reaction Ru(C2H5)Cp(CO)2* → Ru(C2H5)(CO)2* + (Cp)* on Ru(10-15) precovered with 4.1 C2H5 per nm², slab cell with a surface area of 1.69 nm² by optB88-vdW//rev-vdW-DF2 (remark: the same calculation in rev-vdW-DF2 missed its lab check on clean surfaces' barriers; the barrier may be far too high, as the path may not begin at the reactant's lowest pose; the saddle has no imaginary mode on a rigid slab; DFT didn't follow the whole path; it binds differently on the clean surface; the clean surface's value is doubtful) → energy of the transition state less that on the clean surface, both relative to the gas 1.78 eV
Si0.5Ge0.5(100) with coadsorbed OH (on every dimer Si) and H (on every dimer Ge) in an alternating-side pattern along the row, etch step (*Ge)(*GeH)(*Si)Si(OH) + HCl(g) → (*Ge)(*Si)SiCl(OH) + *GeH2 (HCl breaking the Si-Ge dimer bond), 1.22 nm² surface cell, reaction at Si breaking its 2.46 Å bond, initial-state bond distances 1.66 Å (O), 2.36 Å (Si), 2.40 Å (Ge) and 2.46 Å (Ge) by r2SCAN+rVV10 (remark: one random arrangement of the alloy) → length of the new Si-Cl bond in the product 2.08 Å, length of the new Ge-H bond in the product 1.53 Å
bare Ni(111), C atom (in C5MoO5; bonded to O and Mo; one of 2 alike) of reacted Mo(CO)6 (split into C5MoO5 (on Ni) and CO (on Ni)), coverage 1.20 per nm² by RPBE ΔSCF on r2SCAN+rVV10 geometries (remark: not checked against measurements; other products may be lower) → core-level C 1s binding-energy shift (relative to C bonded to O and Mo in gaseous hexacarbonylmolybdenum, after adding the adsorbate-free surface's work function) -2.77 eV
the aqueous cleavage of the Al-As bond of AlCl2(H2O)-AsH2 (a cluster model of AlAs) by HF, 3 further explicit waters, etchant at 1 mol/L, direct path with no adduct by PBE0-D3(BJ)/SMD//B3LYP-D4 (remark: this method missed its lab check; the change with temperature is unreliable; the metal has fewer neighbors than in many solids, so may react far more easily than its film; the metal may hold too few waters; ωB97M-V's barriers on metals are below measured ones) → log10 of the Eyring rate per bond in s⁻¹ (80 °C, 1 mol/L of etchant) 4.2
non-crystalline HfO2 carrying 6.7 OH per nm² of surface, Al atom (bonded to C and 2 Cl, and to 2 O of the surface) of intact adsorbed AlMeCl2, surface coverage 0.84 nm⁻² by r2SCAN+rVV10 (remark: one small patch, and a learned potential made the glass; partly dissociated, with a bond stretched by over 18%) → bond length Al-C 1.94 Å, shortest bond length Al-Cl 2.32 Å, longest bond length Al-Cl 2.59 Å, shortest bond length Al-O (to the surface) 1.83 Å, longest bond length Al-O (to the surface) 1.84 Å, height above the adsorbate-free surface's top heavy atom 0.2 Å
Si-I, defect pair of a substitutional Sn atom and a substitutional Pt atom, charge +1, spin 1/2, about Cs symmetry, nucleus: Si with 3 Si at 2.33 to 2.36 Å and 1 Sn at 2.55 Å, 6.22 Å from the atom with the most spin by r2SCAN on HSE06 geometries (remark: the isotropic part lacks core polarization) → isotropic ²⁹Si hyperfine coupling a -13.6 MHz, axial ²⁹Si hyperfine coupling b (A∥ = a + 2b) -4.70 MHz
3R-MoS2 (space group No. 160), substitutional Bi on the Mo site, Δμ_i = 0 for all elements, relative to the elemental phases by r2SCAN+rVV10 with HSE06 band edges (remark: not checked against measurements) → formation energy with Fermi level in mid gap 6.31 eV, most stable charge with Fermi level in mid gap -1 e
MeOH adsorbed on bare α-Al2O3(1-102), coverage 0.82 × 10¹⁴ cm⁻², molecular state by r2SCAN+rVV10 → net Bader charge on the adsorbate -0.06 e, vacuum level shift on adsorption -0.38 eV
5-layer InSe stack in AbbA BccB AbbA BccB AbbA stacking order, atomic planes listed from the bottom, A/B/C for anions and a/b/c for cations by optB86b-vdW (remark: not checked against measurements; sensitive to the choice of valence shells) → interlayer binding energy (per interface) 18.84 meV/Å²
one Mn atom adsorbed on the Cu(110) slab with an applied equibiaxial tensile strain of 3% by transition-state theory on RPBE with r2SCAN+rVV10's prefactor (remark: not checked against measurements; the adatom is metastable, as it's lower once it enters or rearranges the surface; only a scale, as the barrier is under 3 kT) → rate per path of hopping in the easiest direction (250 °C) 1.3e+11 s⁻¹, rate per path of hopping in the easiest direction (400 °C) 2.4e+11 s⁻¹
NaCl-type AlN with silicon substituting for 2.08% of the cations and carbon for 2.08% of the anions, unstressed, disorder represented by a single Al47SiCN47 quasirandom cell by r2SCAN+rVV10 (remark: not checked against measurements) → lattice constant a 4.035 Å
water-induced Zr–O bond scission in aqueous Zr(OH)3-OZr(OH)3 (a molecular model of ZrO2), no further explicit waters, etchant at 1 mol/L, hydrolysis by PBE0-D3(BJ)/SMD//B3LYP-D4 (remark: this method missed its lab check; includes the metal's uptake of water; the metal may hold too few waters; forms with a further bridge, which can be much lower, were left out) → Gibbs energy of the reactant complex relative to the separated reactants (25 °C) -11.6 kJ/mol, Gibbs energy of the transition state relative to the separated reactants (Zr-O breaks, 25 °C) 41.3 kJ/mol, Gibbs energy of the product complex relative to the separated reactants (25 °C) 28.0 kJ/mol